DFT results

When rhombohedral CaC6 is calculated with DFT (r2SCAN), the shortest C–C bond length is 1.44 Å and the shortest Ca–C bond length is 2.66 Å. When RbMnCl3·2H2O in P-1 is calculated with r2SCAN+U, the shortest O–H bond length is 0.97 Å, the shortest Mn–O bond length is 2.16 Å, the shortest H–Cl bond length is 2.18 Å and the shortest Rb–Cl bond length is 3.27 Å. When Cu2HgSiTeS3 in Cm is calculated with DFT (r2SCAN), the shortest Si–S bond length is 2.15 Å, the shortest Cu–S bond length is 2.31 Å, the shortest Si–Te bond length is 2.51 Å and the shortest Hg–S bond length is 2.55 Å. We ran DFT (r2SCAN) on triclinic HfZr3O8 in P-1, No. 2 and found that its shortest Hf–O bond length is 2.05 Å and its shortest Zr–O bond length is 2.05 Å. When tetragonal CrN in I41md, No. 109 is calculated with DFT (r2SCAN), the shortest Cr–N bond length is 2.04 Å. We ran r2SCAN+rVV10 on Ca6Se5 in C2/m and found that its shortest Ca–Se bond length is 2.93 Å. We ran DFT (r2SCAN) on tetragonal MgBeS2 in I-42d, No. 122 and found that its shortest Be–S bond length is 2.13 Å and its shortest Mg–S bond length is 2.44 Å. When Ca3Co2O6 in C2/c is calculated with r2SCAN+U, the shortest Co–O bond length is 1.90 Å and the shortest Ca–O bond length is 2.31 Å. We ran r2SCAN+rVV10 on orthorhombic BaLaAuSe2S in Cmcm, No. 63 and found that its shortest Au–S bond length is 2.60 Å, its shortest Au–Se bond length is 2.62 Å, its shortest La–S bond length is 2.89 Å and its shortest Ba–S bond length is 3.15 Å. We ran DFT (r2SCAN) on Na2C3O2 in C2/c and found that its shortest C–C bond length is 1.24 Å, its shortest C–O bond length is 1.26 Å and its shortest Na–O bond length is 2.33 Å. We ran DFT (r2SCAN) on MgNb2S4 in Pnnm and found that its shortest Nb–S bond length is 2.48 Å and its shortest Mg–S bond length is 2.52 Å. We ran DFT (r2SCAN) on monoclinic GdWO4Cl in C2/m, No. 12 and found that its shortest W–O bond length is 1.76 Å, its shortest Gd–O bond length is 2.33 Å and its shortest Gd–Cl bond length is 2.75 Å. When rhombohedral Sb2SiTe4 in R-3m, No. 166 is calculated with r2SCAN+rVV10, the shortest Si–Te bond length is 2.91 Å and the shortest Sb–Te bond length is 2.99 Å. When hexagonal Ba2Mg2CuP3 in P63/mmc, No. 194 is calculated with DFT (r2SCAN), the shortest Cu–P bond length is 2.49 Å, the shortest Mg–P bond length is 2.60 Å and the shortest Ba–P bond length is 3.27 Å. We ran DFT (r2SCAN) on rhombohedral Ca2Pd3O8 in R-3m, No. 166 and found that its shortest Pd–O bond length is 2.01 Å and its shortest Ca–O bond length is 2.27 Å. When rhombohedral KZn4P3 in R-3m, No. 166 is calculated with DFT (r2SCAN), the shortest Zn–P bond length is 2.35 Å and the shortest K–P bond length is 3.29 Å. We ran r2SCAN+rVV10 on CsCd4As3 in P4/mmm and found that its shortest Cd–As bond length is 2.70 Å and its shortest Cs–As bond length is 3.83 Å. When monoclinic BaYInO4 in P21/c, No. 14 is calculated with DFT (r2SCAN), the shortest In–O bond length is 2.10 Å, the shortest Y–O bond length is 2.18 Å and the shortest Ba–O bond length is 2.64 Å. When Ag2InF6 in P42/mnm is calculated with DFT (r2SCAN), the shortest In–F bond length is 2.05 Å and the shortest Ag–F bond length is 2.20 Å. We ran r2SCAN+U on triclinic Na3CoO3 in P-1, No. 2 and found that its shortest Co–O bond length is 1.80 Å and its shortest Na–O bond length is 2.24 Å. When LiMg4Os2H13 in P63/mmc is calculated with DFT (r2SCAN), the shortest Os–H bond length is 1.68 Å, the shortest Mg–H bond length is 1.85 Å and the shortest Li–H bond length is 2.13 Å. When cubic MgIn2S4 in Fd-3m, No. 227 is calculated with DFT (r2SCAN), the shortest Mg–S bond length is 2.47 Å and the shortest In–S bond length is 2.63 Å. We ran DFT (r2SCAN) on CaFe2O4-type BaDy2O4 and found that its shortest Dy–O bond length is 2.25 Å and its shortest Ba–O bond length is 2.71 Å. When monoclinic Cu2ZnSiSe2S2 in C2, No. 5 is calculated with DFT (r2SCAN), the shortest Si–S bond length is 2.16 Å, the shortest Cu–S bond length is 2.27 Å, the shortest Si–Se bond length is 2.30 Å and the shortest Zn–S bond length is 2.37 Å.